Computed values

PBE gives SiB13N (R3m) a calculated least direct gap of 2.68 eV.

G0W0@r2SCAN gives KNaNbOF5 (Pna21) a least direct gap by G0W0 from r2SCAN of 8.83 eV and an excess of the least direct gap over the band gap by G0W0 from r2SCAN of 0.00 eV.

r2SCAN gives Gd2FeIr3Si4 (P-4m2) a formation energy of -1.0 eV/atom.

r2SCAN predicts that chalcopyrite MgSnP2 has a density of 3.40 g/cm³, an energy above competing phases of -10 meV/atom and a cohesive energy of 3.35 eV/atom.